DFT results

- Ti7VSi8 [Pmmm], Al substituting for Si (next to 4 Si, 7 Ti and 1 V), 1 in 16: r2SCAN+SOC density of states within about 0.4 eV of the Fermi level 0.582 states/eV per atom
- AlAs₂Ga₃N₂ [Cm], neutral As_Ga (site 2 of 3), supercell of 32 atoms: r2SCAN meta-GGA density of states within about 0.4 eV of the Fermi level 0.078 states/eV per atom
- Cu₂Se₂SnTe₂Zn [Fmm2]: r2SCAN meta-GGA density of states within about 0.4 eV of the Fermi level 0.148 states/eV per atom
- Ca₃LaSr₂Te₆ [C2/m], neutral Vac_Te (next to 3 Ca and 3 Sr), supercell of 36 atoms: WC density of states within about 0.4 eV of the Fermi level 0.331 states/eV per atom
- Al₃Ir₂Pt [P4/mmm]: PBEsol+SOC density of states within about 0.4 eV of the Fermi level 0.226 states/eV per atom
- Al₅Mo [P6₃22], Mn_Mo, doped with 12.5% manganese: DFT (PBEsol) density of states within about 0.4 eV of the Fermi level 0.223 states/eV per atom
- Sc5Ti3N8 [R-3m], In substituting for Sc (site 1 of 3), 10% In: mBEEF density of states within about 0.4 eV of the Fermi level 0.261 states/eV per atom
- Ca₃LaNi₈ [R3m], neutral Vac_Ca (next to 4 Ca and 12 Ni), supercell of 36 atoms: DFT (PBEsol) density of states within about 0.4 eV of the Fermi level 0.804 states/eV per atom
- CoRu₅W₂ [Amm2]: HSE06 hybrid DFT density of states within about 0.4 eV of the Fermi level 0.615 states/eV per atom
- Al₆CaPt₄ [P6̄m2], Hg_Al (5-fold site), on 1 of 18 sublattice sites: r2SCAN meta-GGA density of states within about 0.4 eV of the Fermi level 0.330 states/eV per atom
- AsCaFePRh [C2]: MS1 density of states within about 0.4 eV of the Fermi level 0.373 states/eV per atom
- C40 Ge₂Ta, Ni_Ge (site 2 of 2), doped with 5.56% nickel: HSE03 density of states within about 0.4 eV of the Fermi level 0.275 states/eV per atom